With r2SCAN, we obtain for YIrC (space group P42/mmc) an absorptive part of the interband relative permittivity at 0.5 eV of 34, an absorptive part of the interband relative permittivity at 0.75 eV of 22, an absorptive part of the interband relative permittivity at 1 eV of 18, an absorptive part of the interband relative permittivity at 1.25 eV of 15, an absorptive part of the interband relative permittivity at 1.5 eV of 14 and an absorptive part of the interband relative permittivity at 2 eV of 15.

With r2SCAN, we obtain for Ga4Zn3NiCa2 (space group P-4m2) an absorptive part of the interband relative permittivity at 0.5 eV of 75, an absorptive part of the interband relative permittivity at 0.75 eV of 39, an absorptive part of the interband relative permittivity at 1 eV of 22, an absorptive part of the interband relative permittivity at 1.25 eV of 17, an absorptive part of the interband relative permittivity at 1.5 eV of 20 and an absorptive part of the interband relative permittivity at 2 eV of 14.

With r2SCAN, we obtain for GaZn5Y6 (space group Cmmm) an absorptive part of the interband relative permittivity at 3 eV of 14 and an absorptive part of the interband relative permittivity at 5 eV of 5.0.

Calculations on IrBaSb (space group P213) with r²SCAN+rVV10 yield an absorptive part of the interband relative permittivity at 3 eV of 8.4 and an absorptive part of the interband relative permittivity at 5 eV of 6.4.

Calculations on Sn2PtNi5 (space group I4/mmm) with r2SCAN yield an absorptive part of the interband relative permittivity at 0.5 eV of 35, an absorptive part of the interband relative permittivity at 0.75 eV of 68, an absorptive part of the interband relative permittivity at 1 eV of 74, an absorptive part of the interband relative permittivity at 1.25 eV of 64, an absorptive part of the interband relative permittivity at 1.5 eV of 46 and an absorptive part of the interband relative permittivity at 2 eV of 23.

Calculations on GaMg5Y6 (space group Cmmm) with r2SCAN yield an absorptive part of the interband relative permittivity at 3 eV of 12 and an absorptive part of the interband relative permittivity at 5 eV of 5.3.

Calculations on YRhSi3 (space group Cmmm) with r2SCAN yield an absorptive part of the interband relative permittivity at 0.5 eV of 51, an absorptive part of the interband relative permittivity at 0.75 eV of 34, an absorptive part of the interband relative permittivity at 1 eV of 23, an absorptive part of the interband relative permittivity at 1.25 eV of 16, an absorptive part of the interband relative permittivity at 1.5 eV of 15 and an absorptive part of the interband relative permittivity at 2 eV of 12.

With r2SCAN, we obtain for Ga2AuSc2 (space group P4/mbm) an absorptive part of the interband relative permittivity at 0.5 eV of 40, an absorptive part of the interband relative permittivity at 0.75 eV of 41, an absorptive part of the interband relative permittivity at 1 eV of 29, an absorptive part of the interband relative permittivity at 1.25 eV of 23, an absorptive part of the interband relative permittivity at 1.5 eV of 18 and an absorptive part of the interband relative permittivity at 2 eV of 20.